At the r²SCAN+D3(BJ)-ATM level, the (010) surface plane of orthorhombic ordered Ge0.5Si0.5O2 [Cmmm] (d_slab = 6.1 Å) shows an electron affinity χ of 4.96 eV. According to GGA-PBEsol, the (100) surface of CdZn2O3 [I-4m2] (6.6 Å film) has an electron affinity χ of 4.98 eV. At the r²SCAN level, the (110) surface plane of tetragonal Ba2Se3 [I41md] (d_slab = 8.6 Å) shows an electron affinity χ of 2.89 eV. According to LDA, the (010) surface plane of orthorhombic In2SnTeO8 [Cmmm] (d_slab = 7.0 Å) has an electron affinity χ of 6.48 eV. According to HSE, the (010) surface plane of monoclinic Cd2Hg3STe4 [Cm] (d_slab = 4.5 Å) has an electron affinity χ of 3.47 eV. According to r²SCAN, the (110) surface plane of orthorhombic RbAlS2 [Ama2] (d_slab = 13.1 Å) has an electron affinity χ of 2.31 eV. According to HSE, Se incorporated on the F sublattice (SeF) (2-fold site) in a sheet of PtOF2 (site fraction 1/16) (remark: doubtful) has an electron affinity χ of 6.82 eV. At the r²SCAN level, a 2D slab of ordered In0.5Ga0.5Te (remark: doubtful) shows an electron affinity χ of 3.95 eV. According to GGA-PBEsol, the (001) surface plane of triclinic InSnSe3 [P-1] (d_slab = 7.2 Å) has an electron affinity χ of 3.72 eV. According to r²SCAN+D4, the (100) surface plane of orthorhombic SrAu2SiSe4 [I222] (d_slab = 6.6 Å) has an electron affinity χ of 3.18 eV. At the HSE level, the (100) surface of InAl2NP2 [I-4m2] (7.5 Å film) shows an electron affinity χ of 3.87 eV. At the r²SCAN+rVV10 level, the (100) surface of Mg2AgAlS4 [I-42m] (14.2 Å film) shows an electron affinity χ of 4.55 eV. According to HSE, the (110) surface plane of tetragonal NaAlSe2 [I-42d] (d_slab = 9.4 Å) has an electron affinity χ of 2.58 eV. According to HSE, the (110) surface of HfMoO4 [I41/amd] (3.5 Å film) has an electron affinity χ of 2.34 eV. According to HISS, the (001) surface of aragonite CaCO3 [Pnma] (11.9 Å film) has an electron affinity χ of 0.59 eV. According to LDA, the (001) surface plane of monoclinic La2GaN3 [C2/c] (d_slab = 17.8 Å) has an electron affinity χ of 2.65 eV. According to SG4, the (010) surface plane of monoclinic CaLa2ZrO6 [P21/c] (d_slab = 12.0 Å) has an electron affinity χ of 1.73 eV. According to PBEsol+D3, the (11-20) surface plane of rhombohedral Na5HCl4 [R-3m] (d_slab = 3.9 Å) has an electron affinity χ of 1.17 eV. According to LDA, a slab cut parallel to the (100) plane of BeZn2Te3 (t_film ≈ 8 Å, surface ∥ parent {110}_cubic) has an electron affinity χ of 3.51 eV. According to HSE, the (11-20) surface plane of rhombohedral KBiSe2 [R3m] (d_slab = 8.4 Å) has an electron affinity χ of 2.45 eV. According to GGA-PBEsol, the (100) surface plane of tetragonal In2GaP2As [I-4m2] (d_slab = 8.2 Å) has an electron affinity χ of 4.07 eV. At the vdW-DF3-opt1 level, the (110) surface plane of orthorhombic InGeI3 [Cmcm] (d_slab = 8.3 Å) shows an electron affinity χ of 3.81 eV. According to HSE12, a 2D slab of monoclinic SnTeS4 [C2/m] (2L) has an electron affinity χ of 4.79 eV. According to GGA-PBEsol, the (010) surface plane of monoclinic ScBi3Se6 [P21/m] (d_slab = 4.0 Å) has an electron affinity χ of 4.23 eV. According to HSE, the (10-10) surface plane of trigonal CdGa2HfO6 [P-3m1] (d_slab = 5.9 Å) has an electron affinity χ of 3.59 eV. According to optB88-vdW, the (001) surface plane of monoclinic SrGeN2 [P21/c] (d_slab = 7.9 Å) has an electron affinity χ of 2.14 eV. According to HISS+SOC, a sheet of La2PbI2 [P-3m1] (2 layers) has an electron affinity χ of 4.05 eV. According to r²SCAN, a (11-20) film of MgZn2P2 (about 8 Å thick (on the ordered crystal's own axes), with Cd for the outermost Zn) has an electron affinity χ of 3.79 eV. At the r²SCAN level, a neutral Sn-on-Zr antisite in a sheet of ZrSnS4 (36-atom cell) shows an electron affinity χ of 5.54 eV. At the r²SCAN level, the (100) surface of Ge5Si [C2/m] (11.9 Å film, hydrogen-capped) shows an electron affinity χ of 3.30 eV. According to LDA, a 2D slab of CaS2O6 has an electron affinity χ of 2.28 eV. According to HSEsol, the (10-10) surface of BaZrO3 [R-3c] (3.4 Å film) has an electron affinity χ of 1.52 eV.